Calculated properties

formula	system	theory	highest occupied level of the slab relative to the vacuum level before the reaction [eV]	vacuum-referenced LUMO level of the slab prior to the reaction [eV]	change in outward electric dipole moment per cell on forming the activated complex from the unreacted surface [e Å]
m-HfO2(-111) surface, adsorbate-free	reaction H2S → SH* + H* (dissociative adsorption), simulation cell of area 1.31 nm²	r²SCAN+rVV10	-6.86	-2.34	-0.01